DFT results

## SiH(NMe2)3 adsorbed on Si(100)-(2×1), with one NH2 and one H on each dimer, and every NH2 on the same side of the row, coverage 0.85 per nm², intact
rev-vdW-DF2//r2SCAN+rVV10 results
remark: not checked against measurements
adsorption energy (negative if bound): -0.57 eV

## O<sub>3</sub> adsorbate on hydroxylated monoclinic HfO<sub>2</sub>(-111) with surface densities of 2.3 nm⁻² terminal OH, 2.3 nm⁻² bridging OH and 2.3 nm⁻² H<sub>2</sub>O, associative (non-dissociative) adsorption at 0.76 nm⁻²
RPBE-D3//r2SCAN+rVV10 results
remark: not checked against measurements
adsorption energy (negative if bound): -0.40 eV

## (3-aminopropyl)triethoxysilane adsorbed on amorphous SiO2 with 4.1 F per nm², coverage 0.69 per nm², intact
r2SCAN+rVV10 results
remark: not checked against measurements; one small patch, and a learned potential made the glass; the surface is metastable, as it has a lower form
adsorption energy (negative if bound): -1.29 eV

## AlEt3 adsorbed on bare α-Al2O3(0001), associative (non-dissociative) adsorption at 0.73 nm⁻²
RPBE-D3//r2SCAN+rVV10 results
remark: not checked against measurements; counts from the monomer, though the vapour can be largely dimers; at best metastable, as a reacted form is lower in r2SCAN+rVV10
adsorption energy (negative if bound): -2.56 eV

## Zr(NEtMe)4 adsorbed on β-Si3N4(0001) with 6.0 F and 6.0 NH per nm², associative (non-dissociative) adsorption at 0.67 nm⁻²
r2SCAN+rVV10 results
remark: not checked against measurements
adsorption energy (negative if bound): -0.77 eV

## MoF<sub>6</sub> adsorbed on Mo(110) with an Zn precoverage of 14.3 nm⁻², A = 1.12 nm²
rev-vdW-DF2 results
remark: this method missed its lab check on clean surfaces
adsorption energy E<sub>ads</sub> (negative = bound): -1.60 eV
ΔΔE_ads vs. clean surface (positive = weaker binding): 1.00 eV

## AlCpI2 adsorbed on Al-terminated Al3Ti(110)
r2SCAN+rVV10//rev-vdW-DF2 results
remark: the same calculation in rev-vdW-DF2 missed its lab check; some starts fell apart, so it may be short-lived
adsorption energy E<sub>ads</sub> (negative = bound): -2.36 eV
energy of formation from Al(s), CH<sub>4</sub>(g), HI(g) and H<sub>2</sub>(g): 2.09 eV

## CH<sub>3</sub>N(CH<sub>3</sub>)CHCH<sub>2</sub> adsorbed on the Al/Ni termination of NiAl(110)
optB88-vdW//rev-vdW-DF2 results
remark: the same calculation in rev-vdW-DF2 missed its lab check
adsorption energy E<sub>ads</sub> (negative = bound): -0.91 eV
E<sub>form</sub> (ref. CH<sub>4</sub>(g), NH<sub>3</sub>(g), H<sub>2</sub>(g)): 3.46 eV

## CF on an otherwise clean Cu(111) surface, associative (non-dissociative) adsorption at 1.14 nm⁻²
RPBE results
remark: the same calculation in r2SCAN+rVV10 missed its lab check
adsorption energy (negative if bound): -2.90 eV

## RuO4 adsorbed on Ru(0001) precovered with 11.8 Si per nm², 1.02 nm² cell
rev-vdW-DF2 results
remark: this method missed its lab check on clean surfaces; it may split as it lands; the layer has a lower arrangement that the search missed
adsorption energy E<sub>ads</sub> (negative = bound): -8.64 eV

## NiCp(NO) adsorbed on Si-terminated NiSi2(111)
r2SCAN+rVV10//rev-vdW-DF2 results
remark: the same calculation in rev-vdW-DF2 missed its lab check
adsorption energy E<sub>ads</sub> (negative = bound): -1.83 eV
formation energy relative to Ni(s), CH<sub>4</sub>(g), NH<sub>3</sub>(g), H<sub>2</sub>O(g) and H<sub>2</sub>(g): 8.56 eV

## adsorbed (CH<sub>3</sub>)<sub>3</sub>CNH<sub>2</sub> on Rh(111)
rev-vdW-DF2 results
remark: this method missed its lab check
adsorption energy E<sub>ads</sub> (negative = bound): -1.44 eV
E<sub>form</sub> (ref. CH<sub>4</sub>(g), NH<sub>3</sub>(g), H<sub>2</sub>(g)): 1.16 eV

## AlHMe2 adsorbed on hydroxylated monoclinic ZrO2(-111), with 4.5 bridging OH per nm², coverage 0.75 per nm², intact
RPBE-D3//r2SCAN+rVV10 results
remark: not checked against measurements; counts from the monomer, though the vapour can be largely dimers; a bond of the surface opens
adsorption energy (negative if bound): -2.15 eV

## EtSH adsorbed on Co(0001), with a full layer of H in fcc hollows, coverage 1.19 per nm², intact
rev-vdW-DF2 results
remark: not checked against measurements
adsorption energy (negative if bound): -0.35 eV